compound, symmetry, case, theory, result
SrSnS2, P21/m, "(100) surface, 12.6 Å film", r2SCAN meta-GGA, computed minimum direct energy gap 1.387 eV
Ti6CN2, P42/mnm, -, HSE06 hybrid DFT, density of states within about 0.4 eV of the Fermi energy 0.376 states/eV per atom